Calculated properties

Within MACE-MPA-0 (machine-learned potential), rock-salt HfN in Fm-3m (+3% biaxial strain in the (001) plane) is found to have an elastic strain energy of 32.10 meV/atom and an average in-plane stress (tensile positive) of 13.71 GPa.
Within RPBE, PtIr3Ge4 in Pm is found to have a mean density of states in a window of roughly ±0.2 eV centred on E_F of 0.331 states/eV per atom.
CaMg2Bi2 in P-3m1 was studied in RPBE, where its electron effective mass m* equals 0.03 m₀.
CdHgCl2Br2 in P21/m (-0.8% uniaxial strain along [010]) was studied in vdW-DF2 (remark: doubtful), where its hole effective mass m_h* harmonically averaged over directions equals 1.167 m₀.
W4S5Se3 in Cm (Cm order with 40% unlike pairs) was studied in HSE06@PBE, where its calculated energy gap equals 1.27 eV.
ZrGa2 in Fddd was studied in rSCAN, where its mean density of states in a window of roughly ±0.2 eV centred on E_F equals 0.673 states/eV per atom.
AgCuBr2 in R3m (+2.25% uniaxial strain along [0001]) was studied in PET-OMAD-S (machine-learned potential), where its atomic volume equals 24.9 Å³ per atom.
Sr2NCl in R-3m was studied in PBE (remark: without LO-TO splitting), where its highest phonon wavenumber at q = 0 (without LO–TO splitting) equals 374 cm^-1.
Within PBE, Sc2Cd2CP2 in P-6m2 is found to have an atomic volume of 19.5 Å³ per atom.
BaAl4 in I4/mmm (at 4 GPa) was studied in PBEsol, where its atomic volume equals 21.5 Å³ per atom.
inverse perovskite Ca3SnO (under biaxial strain of +0.75% in the (001) plane) was studied in PBE, where its elastic strain energy equals 0.830 meV/atom and its average in-plane stress (tensile positive) equals 0.842 GPa.
Within PBEsol, NbCo2Pt in P4/mmm (-1% axial strain in the [110] direction) is found to have an atomic volume of 12.8 Å³ per atom.